{"formula": "SrPd2AsP3", "sg": "Imm2", "case": "-0.8% biaxial strain in the (010) plane", "xc": "GGA-PBEsol", "cell volume per atom [Å^3/atom]": 19.6}